Calculated properties

AM05 predicts that the (001) facet of CrB-type BaPb (film thickness 7.2 Å) has a D(E) averaged from about 0.2 eV below to about 0.2 eV above E_F of 0.920 states/eV per atom.
PBEsol predicts that the (112̄0) facet of CdS₂Zn [P3m1] (film thickness 3.9 Å) has an E_vac − E_VBM of 6.25 eV.
PBE gives the (110) facet of Al₂Ru [I4/mmm] (film thickness 8.8 Å) (remark: doubtful: it includes the strain energy of another functional's geometry) a surface energy γ of 1.72 J/m2.
AM05 predicts that Sr2TiRuO6 [P4/mmm] has a D(E) averaged from about 0.4 eV below to about 0.4 eV above E_F of 0.374 states/eV per atom.
MACE-MPA-0+D3(BJ) (machine-learned potential) predicts that the (010) surface of GaAl3As3Sb [Cm] (10.2 Å film) has a surface energy γ of 0.82 J/m2.
PBE predicts that CaZn₅ [P6/mmm] has a calculated bandgap of 0.00 eV.
r²SCAN+SOC predicts that the (100) facet of Mo₂Ta [Fmmm] (film thickness 4.8 Å) has a D(E) averaged from about 0.2 eV below to about 0.2 eV above E_F of 1.339 states/eV per atom.
PBEsol gives the (0001) facet of Pd₃Zn [P6₃/mmc] (film thickness 6.8 Å) a vacuum work function of 5.08 eV.
PBEsol gives Al₆TiW [P4/mmm] a D(E) averaged from about 0.4 eV below to about 0.4 eV above E_F of 0.351 states/eV per atom.
PBEsol gives As₂BIn₄Sb₃ [Cm] a unit-cell parameter a of 7.447 angstrom, a b lattice parameter of 4.300 angstrom and a length of lattice vector c of 18.03 angstrom.
PBEsol predicts that the (11-20) surface of CoAg [P-6m2] (6.7 Å film) has an average nearest-neighbour interatomic distance of 2.442 angstrom, a slab thickness between the outermost nuclei of 5.693 angstrom and a min. internuclear distance of 2.202 angstrom.
r²SCAN predicts that the (11-20) surface of LiBaBi [P-6m2] (7.3 Å film) (remark: doubtful: the gap is so narrow that the bands may be crossed or inverted) has a calculated smallest direct gap of 0.116 eV.
WC gives the (11-20) surface of TiRh [P-6m2] (10.0 Å film) a vacuum work function of 3.97 eV.
PBE gives the (101̄0) facet of MoP [P6₃/mmc] (film thickness 11.1 Å) (remark: doubtful: it includes the strain energy of another functional's geometry) a surface energy γ of 1.40 J/m2.
PW91 predicts that the point defect S_Se⁰ in a sheet of Ga₂SSe (pure-element reservoirs, 36-atom supercell) (remark: doubtful: it includes the strain energy of another functional's geometry) has an energy of formation of -0.24 eV.
PBEsol predicts that cubic BaO₃Sn has a density ρ of 7.193 g/cm^3, an average nearest-neighbour interatomic distance of 2.233 angstrom, a unit-cell parameter a of 4.125 angstrom and an average distance from Sn to its 6 nearest neighbors of 2.062 angstrom. In the lab, it shows a density of 7.238 g/cm³ and a = 4.117 Å (cubic).
MACE-MPA-0+D3(BJ) (machine-learned potential) predicts that GeHf₂O₈Sn [Pm] has an arithmetic mean of the Voigt and Reuss shear moduli of 44.78 GPa, an E_Hill of 121.4 GPa, a maximum zone-centre phonon frequency ω_max of the modelled cell of 803.5 cm^-1, a Hill-averaged Poisson ratio of 0.355, a v_L (polycrystal) of 4.892 km/s and a polycrystalline transverse sound velocity of 2.317 km/s.
rev-vdW-DF2 gives the point defect V_Si⁰ in rutile-type O₂Si (supercell of 48 atoms, under oxygen-rich conditions) (remark: doubtful: it includes the strain energy of another functional's geometry) an energy of formation of 5.68 eV.
LDA predicts that the (112̄0) facet of HgTe₂Zn [R3m] (film thickness 6.6 Å) has a conduction band minimum below the vacuum level of 4.16 eV.
PET-OMat-S (machine-learned potential) gives K₆NbSbSe₈ [R3] an arithmetic mean of the Voigt and Reuss shear moduli of 7.40 GPa, an E_Hill of 18.89 GPa, a maximum zone-centre phonon frequency ω_max of the modelled cell of 314.5 cm^-1, an alloy formation enthalpy from the R3c parent compounds K₃SbSe₄ and K₃NbSe₄ of -1.627 meV atom⁻¹, a Hill-averaged Poisson ratio of 0.277 and a v_L (polycrystal) of 2.694 km/s.
PBE+D3(BJ) predicts that S₂Se₂SnZr [P2/m] has a unit-cell parameter a of 5.885 angstrom, a b lattice parameter of 3.711 angstrom, a length of lattice vector c of 6.582 angstrom, a density ρ of 5.001 g/cm^3, an average nearest-neighbour interatomic distance of 2.621 angstrom and a conventional unit-cell parameter β of 93.80 degrees.
PBEsol predicts that the (010) surface of VMnB2 [Amm2] (4.5 Å film) (remark: doubtful) has a surface energy γ of 4.23 J/m2.
PET-OMAD-S (machine-learned potential) gives the (11-20) surface of HfMoN2 [P-6m2] (8.9 Å film) a surface energy γ of 1.66 J/m2.
HSE06@PBE predicts that the (110) facet of tetragonal BaO₂ [I4/mmm] (film thickness 13.3 Å) (remark: doubtful: the cell, or its vacuum, may be too small for this result) has a calculated bandgap of 3.76 eV.